Simulation summary

Ni5Nb(PO4)6 in No. 146 by r2SCAN+U => electron effective mass m* 12.00 m0
Fr2NaBiI6 in No. 225 by r2SCAN+rVV10 => electron effective mass m* 0.35 m0
NaCuInCl6 in No. 5 by r2SCAN+rVV10 => electron effective mass m* 16.00 m0
C8H6CaO5 in No. 14 by r2SCAN+rVV10 => electron effective mass m* 10.00 m0
BaSrZn2O2Te2 in P3m1 by DFT (r2SCAN) => electron effective mass m* 0.22 m0
Pr3NbO7 in Cmcm by DFT (r2SCAN) => electron effective mass m* 2.80 m0
SrCaSb in I4/mmm by r2SCAN+rVV10 => electron effective mass m* 0.59 m0
Rb2KCaCl5 in No. 71 by r2SCAN+rVV10 => electron effective mass m* 0.50 m0